First-principles data

Within r²SCAN+rVV10, tetragonal ZrO2:Ca,Ta (P42/nmc, 6.25% Ca and 12.5% Ta relative to all cations) (fully relaxed, single Zr26Ta4Ca2O64 SQS) (remark: the cell is held, and may deform if free) is found to have a Born effective charge Z* of Ta (average) of 6.34 e, a Born effective charge Z* of Zr (average) of 5.45 e, a Born effective charge Z* of Ca (average) of 2.55 e and a Born effective charge Z* of O (average) of -2.69 e.